Simulation summary

r2SCAN run on monoclinic Ga2O3, interstitial F (F_i) (remark: the guest may have taken a host atom's site) finished: distance from the F atom to its nearest neighbour, Ga (charge +3) = 1.96 Å, distance from the F atom to its nearest neighbour, Ga (charge +2) = 1.95 Å, distance from the F atom to its nearest neighbour, Ga (charge +1) = 1.94 Å
HSE06 run on cubic AsGa, F incorporated on the As sublattice (F_As) finished: distance from the F atom to its nearest neighbour, Ga (charge +2) = 2.06 Å, displacement of the F atom from the lattice site (charge +2) = 0.79 Å, distance from the F atom to its nearest neighbour, Ga (charge 0) = 2.03 Å, displacement of the F atom from the lattice site (charge 0) = 1.13 Å
r²SCAN+rVV10 run on cubic GaSb, F incorporated on the Sb sublattice (F_Sb) finished: distance from the F atom to its nearest neighbour, Ga (charge 0) = 2.04 Å, displacement of the F atom from the lattice site (charge 0) = 1.15 Å, distance from the F atom to its nearest neighbour, Ga (charge -2) = 1.92 Å, displacement of the F atom from the lattice site (charge -2) = 1.25 Å